Calculations on the reaction HfCp(NH)* → Hf(NH)* + (Cp)* on Hf/N-terminated HfN(100) with rev-vdW-DF2 yield a stretched Hf-C bond length in the TS geometry (bond breaking) of 3.88 Å, an abs(ν_imag) at the TS, rigid slab of 26 cm⁻¹, a net charge on the adsorbate at the saddle point (Bader partitioning) of -0.90 e and a zero-point energy correction to the forward activation energy of -0.06 eV.